First-principles data

Task: estimate the r2SCAN+rVV10 result for C26H34I2N6Ni (space group P-1).
Answer: H–C nearest-neighbor distance 1.08 Å, first-neighbor distance r(N–N) 1.31 Å, N–C nearest-neighbor distance 1.36 Å, first-neighbor distance r(C–C) 1.39 Å, Ni–C nearest-neighbor distance 1.89 Å and Ni–I nearest-neighbor distance 2.50 Å

Task: estimate the DFT (r2SCAN) result for Ta₃PtN (space group P2₁/m, no. 11).
Answer: ħω_p (intraband, unscreened) 3.50 eV, lowest unscreened intraband plasma energy over electric-field directions 2.44 eV, lowest plasmon energy ħω_pl 22.34 eV, solar absorptance αs (opaque) 44 %, visible transmittance T_vis at a film thickness of 10 nm 23 % and width of the hyperbolic frequency range 0.00 eV

Q: What does DFT (r2SCAN) give for ScZr2Sb2 (space group P4/mbm)?
A: The mean interband ε″ (800–2500 nm) is 32.

Q: What does DFT (r2SCAN) give for AgAu₇Zn₂ (space group I4/mmm, no. 139)?
A: The 450 nm reflectance is 59 %, the 550 nm reflectance is 83 %, the 633 nm reflectance is 85 % and the 650 nm reflectance is 86 %.

Task: estimate the DFT (r2SCAN) result for TiPd₆Cu₂ (space group C2/m, no. 12).
Answer: ħω_p (intraband, unscreened) 3.58 eV, lowest unscreened intraband plasma energy over electric-field directions 3.19 eV, Q_LSP (−ε′/ε″) at 633 nm 0.42, solar absorptance αs (opaque) 34 %, visible transmittance T_vis at a film thickness of 10 nm 18 % and width of the hyperbolic frequency range 0.00 eV

Task: estimate the r2SCAN + SOC result for BaLa₄Si₃O₁₃ (space group P6₃, no. 173).
Answer: spin splitting ΔEVB 0.00 meV and conduction-electron spin splitting 5 meV

Task: estimate the DFT (r2SCAN) result for La2ScSi2 (space group P4/mbm).
Answer: D(EF) 0.59 per eV per atom

Task: estimate the DFT (r2SCAN) result for Sc₆IrSn₂ (space group P6̄2m, no. 189).
Answer: ⟨q_Bader⟩(Sc) 1.39 e, ⟨q_Bader⟩(Ir) -3.72 e and ⟨q_Bader⟩(Sn) -2.32 e

Q: What does r2SCAN+rVV10 give for Rb2KTlBr4 (space group P2/m)?
A: The electron effective mass me* along the b direction is 0.40 m₀, the electron m* at 9° relative to the a–b plane normal is 0.61 m₀ and the me* at 9° from a is 1.5 m₀.

Task: estimate the DFT (r2SCAN) result for LaSc₄In₅ (space group P4/mmm, no. 123).
Answer: 450 nm reflectance 55 %, 550 nm reflectance 53 %, 633 nm reflectance 58 % and 650 nm reflectance 57 %

Q: What does DFT (r2SCAN) give for MgRh₃B (space group Pm3̄m, no. 221)?
A: The Re εr at 633 nm wavelength is 7.1 and the imaginary part of the dielectric constant at a wavelength of 633 nm is 33.

Q: What does DFT (r2SCAN) give for TaNi₆Zn (space group P6̄m2, no. 187)?
A: The mean atomic volume is 11.5 A^3/atom.

Task: estimate the DFT (r2SCAN) result for Ca₃CuAl₃ (space group C2/m, no. 12).
Answer: mean Bader basin volume V_Bader of Ca 16.1 Å3, mean Bader basin volume V_Bader of Cu 29.3 Å3 and mean Bader basin volume V_Bader of Al 31.7 Å3

Q: What does r2SCAN+rVV10 give for C₁₈H₁₆N₄O (space group C2/c, no. 15)?
A: The mean Bader basin volume V_Bader of C is 10.7 Å3, the mean Bader basin volume V_Bader of H is 5.5 Å3, the mean Bader basin volume V_Bader of O is 19.6 Å3 and the mean Bader basin volume V_Bader of N is 13.7 Å3.

Task: estimate the r2SCAN shifted to the HSE06 gap result for Rb₂SrPu₃O₁₂ (space group P1̄, no. 2).
Answer: long-wavelength limit of the optical refractive index n∞ 2.08, high-frequency dielectric constant ε∞ 4.32, optical constant n at 589 nm 2.19, optical anisotropy Δn in the long-wavelength limit 0.083, birefringence at 589 nm 0.167 and constringence 11

Task: estimate the DFT (r2SCAN) result for Y₂Rh₆BC (space group Fm3̄m, no. 225).
Answer: yttrium 4d density of states at the Fermi energy per eV per yttrium atom 0.044, rhodium 4d density of states at the Fermi energy per eV per rhodium atom 1.02, boron 2p density of states at the Fermi energy per eV per boron atom 0.020 and carbon 2p density of states at the Fermi energy per eV per carbon atom 0.018

Q: What does r2SCAN+rVV10 give for Tl2HgZrCl6 (space group R3)?
A: The mean atomic volume is 33.1 A^3/atom.

Task: estimate the r2SCAN+U result for Mg₂Mn₃O₈ (space group Pmn2₁, no. 31).
Answer: saturation magnetization 0.79 T

Q: What does hybrid DFT (HSE06) give for RbLuSiS4 (space group Pnma)?
A: The calculated minimum vertical gap between the valence and conduction bands is 3.78 eV and the calculated energy gap including spin-orbit interaction is 3.66 eV.

Task: estimate the DFT (r2SCAN) result for Sc₄SnAsTe₂ (space group P2/m, no. 10).
Answer: second-order elastic constant C46 15.7 GPa

Q: What does r2SCAN+U give for Ba2LaTi2O7 (space group I4/mmm)?
A: The barium 5d density of states at the Fermi energy per eV per barium atom is 0.009, the lanthanum 5d density of states at the Fermi energy per eV per lanthanum atom is 0.037, the lanthanum 4f density of states at the Fermi energy per eV per lanthanum atom is 0.028, the titanium 3d density of states at the Fermi energy per eV per titanium atom is 0.42 and the oxygen 2p density of states at the Fermi energy per eV per oxygen atom is 0.020.

Task: estimate the r2SCAN+U+rVV10 result for Rb₂TlMoCl₆ (space group P2₁/m, no. 11).
Answer: Mo–Cl nearest-neighbor distance 2.46 Å, Tl–Cl nearest-neighbor distance 2.99 Å and Rb–Cl nearest-neighbor distance 3.27 Å

Task: estimate the DFT (r2SCAN) result for Sc₃Au₁₁ (space group Immm, no. 71).
Answer: D(EF) 0.47 per eV per atom

Task: estimate the DFT (r2SCAN) result for LaMn₂Si (space group R3m, no. 160).
Answer: ⟨q_Bader⟩(La) 1.39 e, ⟨q_Bader⟩(Mn) -0.08 e and ⟨q_Bader⟩(Si) -1.24 e

Q: What does DFT (r2SCAN) give for Cm2O2(SO4) (space group C2/c)?
A: The calculated minimum vertical gap between the valence and conduction bands is 4.15 eV.

Q: What does r2SCAN+U+rVV10 give for Rb₂CoI₄ (space group P2₁/m, no. 11)?
A: The max. atomic-sphere spin moment ms is 2.58 Bohr magnetons.

Q: What does DFT (r2SCAN) give for BaRh2InGa (space group P4/nmm)?
A: The ρλ along the worst axis is 48.5 ×10⁻¹⁶ Ω m².

Task: estimate the DFT (r2SCAN) result for LaPd₈Cu₄ (space group I4/mmm, no. 139).
Answer: mean Bader basin volume V_Bader of La 19.4 Å3, mean Bader basin volume V_Bader of Pd 16.6 Å3 and mean Bader basin volume V_Bader of Cu 11.5 Å3

Q: What does DFT (r2SCAN) give for Al₄(PO₄)₃(OH)₃ (space group C2/c, no. 15)?
A: The Al 3p orbital occupancy per atom is 0.7, the centroid of the occupied Al 3p PDOS (E_VBM = 0) is -4.97 eV, the H 1s orbital occupancy per atom is 0.3, the centroid of the occupied H 1s PDOS (E_VBM = 0) is -5.80 eV, the P 3p orbital occupancy per atom is 1.1 and the centroid of the occupied P 3p PDOS (E_VBM = 0) is -5.38 eV.

Q: What does DFT (r2SCAN) give for Li₄(BH₄)(NH₂)₃ (space group I2₁3, no. 199)?
A: The B 2p orbital occupancy per atom is 2.9, the centroid of the occupied B 2p PDOS (E_VBM = 0) is -2.78 eV, the N 2p orbital occupancy per atom is 4.6, the centroid of the occupied N 2p PDOS (E_VBM = 0) is -2.37 eV, the H 1s orbital occupancy per atom is 0.7 and the centroid of the occupied H 1s PDOS (E_VBM = 0) is -4.41 eV.

Task: estimate the r2SCAN+rVV10 result for SrAg₂SeS (space group I4cm, no. 108).
Answer: ΔE(VB1–VB2) 0.00 eV

Task: estimate the DFT (r2SCAN) result for ZrFe₄Ir (space group F4̄3m, no. 216).
Answer: saturation magnetization 1.51 T and P(EF) -41 %